Simulation summary

| compound | system | functional | remark | result |
|---|---|---|---|---|
| TiN(111) surface with 1 ML of NH at the lattice positions of the next N layer | reaction N-H* + RuO4 → N* and (RuO4·H)*, surface cell area 0.93 nm² | r2SCAN+rVV10 | - | dTS(H–O) of the bond formed in the reaction 1.27 Å; dTS(N–H) of the bond cleaved in the reaction 1.23 Å; minimum possible magnitude of the transition state's imaginary frequency 1199 1/cm |
| adsorbed MoOCl4 on the hydroxylated (-111) surface of monoclinic ZrO2, with 4.5 bridging OH groups per nm² | intact molecule, surface coverage 0.75 nm^-2 | ωB97M-V//r2SCAN+rVV10 | not checked against measurements; a bond of the surface opens | adsorbate binding energy Eb (more negative = stronger binding) -2.67 eV |
| free pair of neutral sulfur and iron atoms | lowest electronic state located, positive if the negative end points away from Fe | scalar-relativistic r2SCAN | - | dipole moment at R = 0.2 Å -5.14 D; dipole moment at R = 0.25 Å -4.29 D; dipole moment at R = 0.3 Å -4.37 D; dipole moment at R = 0.35 Å -3.35 D; dipole moment at R = 0.4 Å -1.82 D; dipole moment at R = 0.45 Å 5.00 D |
| hydrogen interstitial (H_i) in amorphous In-W oxide with In:W = 14:1 | 156-atom supercell, sample 1 | HSE06 + transition-state theory with r2SCAN prefactors | a learned potential made the glass; the activation energy is too high, to judge by measurements | activation energy for defect diffusion (charge +1, 100–400 °C) 1.27 eV; log₁₀(D₀ / cm² s⁻¹) for charge state +1, 100–400 °C -1.9 |
| amorphous Al2O3 with 7.2 OH per nm² | reaction MoCl5 → MoCl4* + Cl* at a full inhibitor layer of pyrrole (bound by pyrrole + OH* → C4H4N* + H2O; 2.7 per nm²), 1.11 nm² cell, gas at 10 Pa | transition-state theory on HSE06-D3(BJ)//r2SCAN+rVV10 | not checked against measurements; its electronic state is in doubt; one patch of a glass that a learned potential made; the slab has a lower form; with estimated vibrations | log10(k/s⁻¹) from the adsorbed state at 400 °C 3.2 |
| free pair of neutral manganese and rhodium atoms | lowest state identified, atoms colliding head-on, vs. initial relative kinetic energy | scalar-relativistic LDA | not checked against measurements | internuclear separation at closest approach for E = 1000 eV 0.598 Å; internuclear separation at closest approach for E = 3000 eV 0.4193 Å |
| bare Cu(111) | RuO4 adsorbed on a full inhibitor layer of butanethiol (bound by BuSH → C4H9S* + ½ H2; 6.1 per nm²), less one molecule per cell,, 1.48 nm² cell, gas at 10 Pa | transition-state theory on optB88-vdW//r2SCAN+rVV10 | not checked against measurements; its electronic state is in doubt; with estimated vibrations | log10 of the equilibrium fractional coverage of the molecular (non-dissociated) precursor state at 250 °C, ignoring its reactions 0.0 |
| amorphous In-Zn oxide (In:Zn = 2:1) | O atom (bonded to 3 In and 1 Zn; 3.33 Å from the defect) at an O vacancy holding one H (charge -1; as H on metal; the missing O was bonded to 3 In and 1 Zn; nearest metals Zn at 1.8 Å, In at 1.8 Å, In at 2.2 Å, Zn at 2.9 Å and In at 3.2 Å) | HSE06 on r2SCAN geometries | such values missed their lab check; a learned potential made the glass; it may ionize in a larger cell; metals trap two of the electrons, and in HSE06 such forms are almost never as stable as charge +1 | ¹⁷O NMR quadrupolar coupling parameter C_Q 2.61 MHz |
| SiO2-on-Si3N4 structure | Si atom (bonded to 4 N at 1.66 to 1.75 Å; 5.9 Å into the amorphous Si3N4 from the interface) in a stack | HSE06 | one small model of the interface | ground-state IAO charge of Si 1.49 e |
| low-density a-InGaZnO4 model with ρ = 4.75 g·cm⁻³ | O atom (bonded to 1 In, 1 Ga and 1 Zn; 3.21 Å from the defect) at interstitial H (charge +1; as a hydroxyl; nearest metals In at 2.6 Å, In at 2.6 Å, Ga at 2.8 Å, Zn at 3.4 Å and In at 3.5 Å) | LAK on r2SCAN geometries | such values missed their lab check; a learned potential made the glass | ¹⁷O NMR quadrupolar coupling parameter C_Q 4.51 MHz |
| amorphous indium gallium oxide with an atomic In:Ga ratio of 2:1 | O atom (bonded to 3 In and 1 Ga; 3.22 Å from the defect) at an O vacancy (charge +2; the missing O was bonded to 1 In and 2 Ga; nearest metals Ga at 2.1 Å, In at 2.4 Å, Ga at 2.6 Å, In at 3.3 Å and In at 3.3 Å) | r²SCAN | such values missed their lab check; a learned potential made the glass | ¹⁷O NMR quadrupolar coupling parameter C_Q -2.08 MHz; η (EFG) 0.66 |
| inward H diffusion at Rh(111) | 1.8 H atoms/nm², from the lowest-energy site within 2.15 Å below the surface to the lowest-energy site at a depth of 2.15–4.3 Å | BEEF-vdW on rescaled rev-vdW-DF2 geometries | - | effective barrier for the overall process, ZPE not included 0.54 eV |